First-principles data

galena (PbS) in Fm-3m, Er on Pb's site, in the growth that favours it most, with chemical potentials relative to the elements of -3.95 eV for Er and 0 eV for Pb / r2SCAN+rVV10 with HSE06 band edges + a hydrogenic model with r2SCAN's band mass (remark: the guest's 4f shell is frozen; not checked against measurements) / formation energy with Fermi level at valence band top (charge 0): 0.20 eV
N occupying a lattice site of Si with additional H near the interface between a film of Si₃N₄ and its Si(001) substrate, depth in Si = 4.3 Å, relative to interface 1 / HSE (remark: one site in one model; not checked against measurements) / binding energy (positive if bound) relative to interstitial H 8.5 Å into the Si (Fermi level at the VBM of Si): 0.87 eV